Simulation summary

Crystal	Space group	Case	Functional	Remark	Result
Y3Cu2Ga7	R-3m	neutral missing Ga atom (v_Ga) (6-fold site), supercell of 48 atoms	r2SCAN+SOC	-	DOS within ~0.4 eV of EF 0.365 states/eV per atom
Ca2Pb4Te2Se3S	Pmmm	-	PET-OMat-S (machine-learned potential)	-	compression modulus 44 GPa
Ta2MoCo9(0001) slab	P-3m1	d_slab = 6.2 Å	r2SCAN+rVV10	-	work function Φ 5.12 eV
TaPt(110) slab	P4/mmm	d_slab = 5.9 Å	BEEF-vdW	-	work function Φ 4.66 eV
MgZr2In5	Pbam	Pb-on-In substitution (Pb_In) (site 2 of 3), 1 of 20 replaced	r2SCAN+rVV10	-	DOS within ~0.4 eV of EF 0.423 states/eV per atom
BiTeSe4	P-1	-	rVV10	-	unit cell dimension a 4.030 Å; b lattice parameter 6.541 Å; cell parameter along the c axis 7.084 Å
Pb3Sn2Se2Te3(110) slab	C2/m	d_slab = 8.3 Å	HSE06	-	ionisation energy 4.89 eV
K3NiO2	P4_12_12	Co-on-Ni substitution (Co_Ni), 1 of 4 replaced	AM05	-	computed E_gap (HOMO-LUMO) 0.000 eV
MgZr3N	Pm-3m	Hf-on-Zr substitution (Hf_Zr), 1 of 24 replaced	vdW-DF2	-	DOS within ~0.4 eV of EF 0.580 states/eV per atom
Cd4Mg3ZnO8	P1	-	PBEsol	-	harmonic mean of the directional hole effective masses 0.533 mₑ; enthalpy of mixing ΔH_mix from the Cm end members CdZnO2 and CdMgO2 -0.725 meV atom⁻¹
HfZr5N5(100) slab	C2/m	d_slab = 9.6 Å	r2SCAN+SOC	doubtful	DOS within ~0.2 eV of EF 0.459 states/eV per atom
B2PSb	R3m	Ge substituting for P (site 2 of 2), 1 in 18	PBEsol	doubtful	ΔE_sub 0.63 eV
BaPbAl4S8	P422	-	r²SCAN	-	formation enthalpy -1.43 eV atom⁻¹
Ag3Te(0001) slab	P6_3/mmc	d_slab = 9.5 Å	optB86b-vdW	doubtful: it includes the strain energy of another functional's geometry	E_surf 0.79 J m-2
Nb9Te16Se2	Cm	far pair	SCAN+rVV10	doubtful: it includes the strain energy of another functional's geometry	pair interaction energy (negative = attractive) -0.107 eV
Ir3Ni	-	(100) slab, approx. thickness 8 Å, Ru instead of the outermost Ir	r²SCAN	-	DOS within ~0.2 eV of EF 1.594 states/eV per atom
Si6C5Ge	Pm	P-on-C substitution (P_C) (site 5 of 5), doped with 10% phosphorus	LDA	-	DOS within ~0.4 eV of EF 0.120 states/eV per atom
Pt4S3Se5	-	N substituting for Se (site 4 of 5) in a sheet, 6.67% N	PBEsol	doubtful	work function Φ 5.13 eV
Ca2PdZn3Al4	P-4m2	neutral missing Ca atom (v_Ca), supercell of 30 atoms	r2SCAN+SOC	doubtful	DOS within ~0.4 eV of EF 0.460 states/eV per atom
L12 PtCu3	-	-	optB86b-vdW	-	DOS within ~0.4 eV of EF 0.499 states/eV per atom
CaAuSb(11-20) slab	P6_3mc	d_slab = 4.6 Å	r²SCAN	doubtful	electron affinity 3.34 eV
cubic perovskite KCuF3	-	Cl-on-F substitution (Cl_F), doped with 8.33% chlorine	r²SCAN	-	DOS within ~0.4 eV of EF 0.331 states/eV per atom
Sr5Ga2Bi	Fmmm	Si-on-Ga substitution (Si_Ga), 1 of 8 replaced	PBEsol	-	DOS within ~0.4 eV of EF 0.785 states/eV per atom
Ba2PdTe	Imma	-	r²SCAN	-	formation enthalpy -1.23 eV atom⁻¹